Computed values

[G₀W₀@r²SCAN + r²SCAN+rVV10 relaxation energies] 2H-MoS2 (P63/mmc), Ba on Mo's site (remark: not converged with the cell's size; not checked against measurements): acceptor level (0/−) above Ev = 0.24 eV
[HSE] monoclinic hafnia (P2₁/c), interstitial molybdenum, net spin 1 μB at charge -3 and 0 μB at charge -4 (remark: one charge is never the lowest (negative U)): transition level (3−/4−) above Ev = 5.59 eV, transition level (3−/4−) below Ec = 0.13 eV
[DD-RSH-CAM] ZrO2 (P42/nmc), interstitial Ru (remark: a lower state may be missing; less sure for a partly filled d or f shell; a charge may not be stable; this method missed its lab check): double donor level (2+/+) above Ev = 4.99 eV, double donor level (2+/+) below Ec = 1.67 eV, donor level (+/0) above Ev = 5.02 eV, donor level (+/0) below Ec = 1.64 eV
[HSE06 + a hydrogenic model with r²SCAN's band mass] zinc-blende indium antimonide, silicon at the indium position (remark: an unsure finite-size correction; spin-orbit coupling matters here, and is left out; this method missed its lab check): donor level (+/0) above Ev = 0.36 eV, donor level (+/0) below Ec = 0.00 eV
[DD-RSH-CAM] h-boron nitride, vanadium at the boron position (remark: less sure for a partly filled d or f shell; this method missed its lab check): double donor level (2+/+) above Ev = 0.32 eV, double donor level (2+/+) below Ec = 6.41 eV, donor level (+/0) above Ev = 2.22 eV, donor level (+/0) below Ec = 4.51 eV, acceptor level (0/−) above Ev = 5.39 eV, acceptor level (0/−) below Ec = 1.34 eV
[rev-vdW-DF2] V_Se+V_Se pair on adjacent sites of one surface sublayer in unsupported monolayer 1T-ZrSe₂ (remark: a shallow level, mostly set by the cell's size; depends on the cell's size; an unsure charge correction; such values missed their lab check): double donor level (2+/+) above Ev = 0.07 eV, double donor level (2+/+) below Ec = 0.39 eV, charge-state transition energy E(+2/+1) on the absolute vacuum scale = -5.69 eV
[dielectric-dependent range-separated hybrid r²SCAN] palladium atom replacing sulfur in a free-standing 2H-WS₂ monolayer (remark: such values missed their lab check): acceptor level (0/−) above Ev = 2.64 eV, acceptor level (0/−) below Ec = 0.29 eV, charge-state transition energy E(0/-1) on the absolute vacuum scale = -3.79 eV
[DD-RSH-CAM] α-quartz silica, interstitial nitrogen (remark: a lower state may be missing; the host's gap may be too wide; this method missed its lab check): transition level (−/3−) above Ev = 8.46 eV, transition level (−/3−) below Ec = 2.46 eV
[r²SCAN] silicon-I, aluminum substitutional next to the vacancy, net spin 0 μB at charge +1 and 1 μB at charge 0 (remark: this method missed its lab check): donor level (+/0) above Ev = 0.02 eV, donor level (+/0) below Ec = 0.75 eV
[r²SCAN with HSE06 band edges + a polaron self-interaction correction] Al₇ScN₈ (Cm), arsenic at the nitrogen position, an ordered alloy, on the 2a site with 4 Al neighbours at a mean 1.94 Å (remark: may be too deep; the host's gap may be too narrow): donor level (+/0) above Ev = 1.47 eV, donor level (+/0) below Ec = 3.87 eV
[HSE] Cr on Zr's site in free-standing monolayer 1T-ZrS2 (remark: a shallow level, mostly set by the cell's size; depends on the cell's size; one charge is never the lowest in HSE06 (negative U); such values missed their lab check): acceptor level (0/−) above Ev = 0.24 eV, acceptor level (0/−) below Ec = 1.82 eV, charge-state transition energy E(0/-1) on the absolute vacuum scale = -6.87 eV
[HISS] 4H-silicon carbide, scandium at the silicon position, on the quasi-cubic site of Si, net spin 1 μB at charge 0 and 0 μB at charge -1 (remark: this method missed its lab check): acceptor level (0/−) above Ev = 0.70 eV, acceptor level (0/−) below Ec = 2.98 eV [observed: SiC (6H, P63mc): defect level above the valence band 0.24 eV (for Sc, acceptor)]
[HSE] monoclinic gallium(III) oxide, selenium at the oxygen position, in its lowest form at each charge (remark: not checked against measurements): transition level (2+/0) above Ev = 1.70 eV, shift per unit pressure of the (+2/0) defect level measured from the valence band edge, ET − EV = 5 meV/GPa, d(EC − ET)/dp, +2/0 level = 41 meV/GPa
[r²SCAN+rVV10 with HSE06 band edges] In3AlAs4 (P-43m), interstitial F, an ordered alloy (remark: a lower state may be missing; spin-orbit coupling matters here, and is left out; a charge may not be stable): transition level (+/−) above Ev = 0.08 eV, transition level (+/−) below Ec = 0.96 eV
[r²SCAN with HSE06 band edges] wurtzite aluminum nitride, interstitial carbon (remark: a lower state may be missing; the host's gap may be too narrow): double acceptor level (−/2−) above Ev = 4.40 eV, double acceptor level (−/2−) below Ec = 1.20 eV
[rev-vdW-DF2] Pt adatom on a freestanding 1T-phase PtSe₂ monolayer (remark: such values missed their lab check): donor level (+/0) above Ev = 0.11 eV, donor level (+/0) below Ec = 1.19 eV, charge-state transition energy E(+1/0) on the absolute vacuum scale = -5.75 eV, acceptor level (0/−) above Ev = 1.39 eV, acceptor level (0/−) below Ec = -0.09 eV, charge-state transition energy E(0/-1) on the absolute vacuum scale = -4.47 eV
[DD-RSH-CAM] alpha-germanium, interstitial fluorine (remark: an unsure finite-size correction; a charge may not be stable; a lower state may be missing; spin-orbit coupling matters here, and is left out; this method missed its lab check): transition level (+/−) above Ev = 0.07 eV, transition level (+/−) below Ec = 0.64 eV
[r²SCAN] HfZrO₄ (HZO) (Pc), nitrogen at the oxygen position, an ordered alloy, in its lowest form at each charge (remark: its two charges lie on unlike sites or axes; not checked against measurements): transition level (+/−) above Ev = 1.04 eV, shift per unit pressure of the (+1/-1) defect level measured from the valence band edge, ET − EV = -7 meV/GPa, d(EC − ET)/dp, +1/-1 level = 20 meV/GPa
[HSEsol] cuprite (copper(I) oxide), interstitial hydrogen next to interstitial hydrogen, in its lowest form at each charge (remark: not checked against measurements): donor level (+/0) above Ev = 0.26 eV, shift per unit pressure of the (+1/0) defect level measured from the valence band edge, ET − EV = -18 meV/GPa, d(EC − ET)/dp, +1/0 level = 41 meV/GPa
[DD-RSH-CAM] rutile GeO2 (P42/mnm), interstitial Si (remark: a lower state may be missing; the host's gap may be too wide; this method missed its lab check): transition level (4+/2+) above Ev = 3.91 eV, transition level (4+/2+) below Ec = 1.32 eV
[HISS] wurtzite gallium nitride, boron at the gallium position next to the gallium vacancy, net spin 1 μB at charge -2 and 0 μB at charge -3 (remark: this method missed its lab check): triple acceptor level (2−/3−) above Ev = 2.74 eV, triple acceptor level (2−/3−) below Ec = 1.32 eV
[DD-r²SCAN] bixbyite In2O3 (Ia-3), interstitial F, in its lowest form at each charge (remark: the same atoms are lower as another defect; not checked against measurements): donor level (+/0) above Ev = 0.70 eV, shift per unit pressure of the (+1/0) defect level measured from the valence band edge, ET − EV = -9 meV/GPa, d(EC − ET)/dp, +1/0 level = 45 meV/GPa
[HISS] β-Si3N4 (P63/m), Ag on Si's site, net spin 1 μB at charge -2 and 0 μB at charge -3 (remark: this method missed its lab check): triple acceptor level (2−/3−) above Ev = 3.64 eV, triple acceptor level (2−/3−) below Ec = 2.98 eV
[dielectric-dependent range-separated hybrid r²SCAN] single S atom adsorbed on free-standing puckered SnS monolayer (remark: one charge is never the lowest in HSE06 (negative U); an unsure charge correction; such values missed their lab check): double donor level (2+/+) above Ev = 0.56 eV, double donor level (2+/+) below Ec = 2.52 eV, charge-state transition energy E(+2/+1) on the absolute vacuum scale = -5.11 eV